DFT results

| Formula | Space group | Case | Functional | Average nearest-neighbour interatomic distance [Å] | Shortest bond length from Zn to its first coordination sphere [Å] | d$_{max}$ from Zn to its first coordination shell [Å] |
|---|---|---|---|---|---|---|
| Fe3Ni5Zn2 | P4/mmm | +2.25% shear strain between [100] and [001] | DFT (PBE) | 2.497 | 2.529 | 2.582 |